Calculated properties

monoclinic CsInPu2Cl8 (P2/m, #10) was studied in hybrid DFT (HSE06), where its calculated bandgap energy equals 3.4 eV.